We ran r²SCAN on Nb4Au in Fmmm, No. 69 (-2.4% uniaxial strain along [001]) and found that its DOS within ~0.2 eV of E_F is 0.915 states/eV per atom, its E(ε) − E(0) is 4.740 meV per atom and its uniaxial tensile stress (negative in compression) is -3.508 GPa. We ran SCAN+rVV10 on Co2Se in Cmcm, No. 63 and found that its DOS within ~0.2 eV of E_F is 0.827 states/eV per atom, its spin polarisation in the vicinity of the Fermi level is -29.11 % and its largest atomic spin magnetic moment is 1.701 μB. When MnFe2Co4Pt2 in P3m1 is calculated with GGA-PBEsol, the DOS within ~0.2 eV of E_F is 1.291 states/eV per atom, the spin polarisation in the vicinity of the Fermi level is -35.99 % and the largest atomic spin magnetic moment is 2.731 μB. When Ta2Rh3 in I4/mmm, No. 139 is calculated with r²SCAN, the DOS within ~0.2 eV of E_F is 0.593 states/eV per atom. We ran LDA on gray As in R-3m (+1.5% uniaxial strain along [11-20]) (remark: doubtful: the k-mesh, or the interpolation on it, may be too coarse) and found that its DOS within ~0.2 eV of E_F is 0.056 states/eV per atom. We ran r²SCAN on Sc3FeGa3Ge2 in P-62m (+2% biaxial strain in the (10-10) plane) and found that its DOS within ~0.2 eV of E_F is 0.246 states/eV per atom, its E(ε) − E(0) is 8.590 meV per atom and its ⟨σ_∥⟩ (tension positive) is 3.921 GPa. We ran MS1 on NbPt2SSe5 in P3m1, No. 156 (at 2 GPa) and found that its DOS within ~0.2 eV of E_F is 0.286 states/eV per atom. We ran rMS-RPBEl on Cd6LaSc in P4/mmm, No. 123 and found that its DOS within ~0.2 eV of E_F is 0.378 states/eV per atom. When ordered PuSe0.25S0.75 in Pm-3m, No. 221 is calculated with GGA-PBEsol, the DOS within ~0.2 eV of E_F is 3.206 states/eV per atom, the spin polarisation in the vicinity of the Fermi level is 89.39 % and the largest atomic spin magnetic moment is 4.888 μB. When Sc4ZrFe5 in P4/mmm, No. 123 (at 6 GPa) is calculated with optB88-vdW, the DOS within ~0.2 eV of E_F is 1.113 states/eV per atom and the largest atomic spin magnetic moment is 1.329 μB. We ran PBEsol+SOC on NpPd2Si2 in I4/mmm, No. 139 (+3.6% biaxial strain in the (110) plane) (remark: not the ground state) and found that its DOS within ~0.2 eV of E_F is 1.436 states/eV per atom, its largest atomic spin magnetic moment is 3.153 μB and its maximum absolute m_orb over all atomic sites is 3.117 μB. We ran rVV10 on MnPt2PdCo2 in P4mm and found that its DOS within ~0.2 eV of E_F is 1.277 states/eV per atom, its spin polarisation in the vicinity of the Fermi level is 6.46 %, its modulus of rigidity (Hill average) is 66.76 GPa, its VRH-averaged elastic modulus E is 174.8 GPa, its elastic constant C11 is 280.3 GPa and its elastic constant C12 is 49.09 GPa.